{"formula": "Cu2AlInSe4", "sg": "No. 82", "xc": "DFT (r2SCAN)", "atomic volume [Å³/atom]": 23.1}
{"formula": "YMnSi", "sg": "No. 129", "xc": "r²SCAN+D3(BJ)", "atomic volume [Å³/atom]": 18.2}